DFT results

Within DFT-PBEsol, CdMg3O4 (Pm) is found to have a formation energy per atom of -2.27 eV atom⁻¹.
FeCoB (Ima2) (+1.5% biaxial strain in (001), no Poisson relaxation) was studied in DFT (LDA), where its average DOS within approximately ±0.2 eV of the Fermi level equals 0.818 states/eV per atom, its spin polarization near the Fermi level equals -29.41 % and its max. atomic spin moment ms equals 1.864 μB.
NiAs-type PtSb ((11-20) biaxial strain, ε = -2%) was studied in DFT-PBE, where its calculated E_gap equals 0.00 eV. Measurements on unstrained PtSb (B8_1, P63/mmc) find a band gap of 0 eV (a metal, no gap).
Sr4SSe3 (R-3m) (ε_[11-20] = +1%, uniaxial) was studied in DFT-PBE (remark: doubtful: the result may have an error that comes from the set-up or the analysis), where its electron band mass equals 0.40 m_0.
Within DFT-PBEsol, anti-Ruddlesden-Popper Ba4Bi2O is found to have a mean atomic volume of 36.7 A^3/atom.
K4CdAs2 (R-3m) was studied in PBE+D3, where its electron band mass equals 0.23 m_0.
MgCdNF (P3m1) (under 3 GPa) was studied in MACE-MPA-0 (machine-learned potential), where its mean atomic volume equals 15.5 A^3/atom.
Within DFT-r2SCAN, Ga3AsSb2 (Imm2) (at the lattice parameters of In3AsSb2) (remark: without LO-TO splitting) is found to have an ω_max(Γ) of 189 cm^-1.
Ba8As4OH2 (I4/mmm) was studied in DFT-PBEsol (remark: without LO-TO splitting), where its ω_max(Γ) equals 921 cm^-1.
GaAl3PAs3 (Cm) was studied in DFT-PBE, where its hole effective mass (harmonic mean over directions) equals 0.219 m_0.
Within DFT-r2SCAN, Ge2BiSb3Te8 (Cm) (at 1 GPa) is found to have a mean atomic volume of 30.2 A^3/atom.
Ti4Se3Te5 (Pm) was studied in DFT (LDA), where its average DOS within approximately ±0.4 eV of the Fermi level equals 0.456 states/eV per atom.
Ga3ScO6 (Cm) was studied in DFT-PBE, where its mean Sc-site bond distance (CN = 6) equals 2.120 Å.
calcite-type aluminium orthoborate (R-3c) was studied in DFT-PBEsol, where its single-crystal elastic constant C33 equals 328.5 GPa, its single-crystal elastic constant C44 equals 113.6 GPa, its ν_VRH equals 0.229, its longitudinal sound speed in the polycrystalline material equals 10.66 km/s, its transverse elastic wave velocity in the polycrystal equals 6.319 km/s and its elastic Debye temperature θD equals 1044 K.
Within DFT-r2SCAN, In4GaYN6 (Cm) is found to have a mean atomic volume of 15.3 A^3/atom.
Within DFT-PBEsol, cubic lead hafnium oxide (Pm-3m) is found to have a mass density of 10.31 g/cc, a mean NN distance of 2.230 Å, an a of 4.118 Å and a mean Hf-site bond distance (CN = 6) of 2.059 Å.
TlGaSSe (P-6m2) was studied in PET-OMAD-S+D3(BJ) (machine-learned potential), where its bulk modulus B0 equals 37 GPa.
Ga2AlN3 (Cm) (-1.5% biaxial strain in the (100) plane) was studied in DFT-PBE, where its electron band mass equals 0.21 m_0.
HfZr3S8 (P-42m) (at 1.5 GPa) was studied in DFT-PBE, where its volume change equals -1.468 %.
nickel monogermanide (Pm-3m) was studied in MACE-MPA-0 (machine-learned potential) (remark: without LO-TO splitting), where its ω_max(Γ) equals 143 cm^-1.
Within DFT-PBEsol, HfZr3O8 (P-4m2) (-1.5% biaxial strain in the (001) plane) is found to have a calculated direct band gap of 4.199 eV.
Within DFT-PBE, LaYGa2O6 (R32) (at 10 GPa) is found to have a mean atomic volume of 11.2 A^3/atom.
GaAlN2 (R-3m) was studied in PET-MAD-S 1.6+D3(BJ) (machine-learned potential) (remark: without LO-TO splitting), where its ω_max(Γ) equals 720 cm^-1.
Ga2PSb (P-4m2) ((001) biaxial strain, ε = +2%) was studied in DFT-PBEsol, where its a equals 4.160 Å, its lattice parameter c equals 5.690 Å, its mass density equals 4.927 g/cc, its mean NN distance equals 2.481 Å, its min. Ga–1NN distance equals 2.439 Å and its distance from Ga to its farthest first-shell neighbor equals 2.607 Å.
Within rev-vdW-DF2, Cr4SeTe3 (P4mm) (remark: not the ground state) is found to have a magnetic moment per atom of 0.16 μ_B/atom.
Within DFT-PBE, B2 CoFe is found to have a magnetic moment per atom of 2.25 μ_B/atom. Measurements on it find a saturation moment per atom of 2.35 μB (CuZn type, 0 K, ordered state).
LiAlH4 (P-43m) (+1.5% biaxial strain in the (110) plane, other dimensions held) was studied in DFT-PBE, where its E(ε) − E(0) equals 0.790 meV atom⁻¹ and its average in-plane stress (tensile positive) equals 0.722 GPa.
Within DFT-r2SCAN, Ni3Zn3GaBi (Amm2) is found to have an average DOS within approximately ±0.2 eV of the Fermi level of 0.449 states/eV per atom.
Within PET-OMAD-S (machine-learned potential), InBP2 (R3m) (+2.4% biaxial strain in the (0001) plane) is found to have a mean atomic volume of 18.4 A^3/atom.
Within DFT-PBEsol, Ge5SiN8 (I-4) (+1% biaxial strain in the (001) plane) is found to have a strain perpendicular to the (001) plane of -1.164 %.
Within DFT-r2SCAN, MoNiCu (P3m1) (at the lattice parameters of CoNiCu) is found to have an average DOS within approximately ±0.2 eV of the Fermi level of 0.897 states/eV per atom and a ⟨vF⟩ of 4.667 10⁵ m/s.
Within DFT-PBE, Co4Pt2TiNiAl8 (Imm2) ((001) biaxial strain, ε = +3%) is found to have a distance from Ni to its farthest first-shell neighbor of 2.826 Å and a strain perpendicular to the (001) plane of -2.818 %.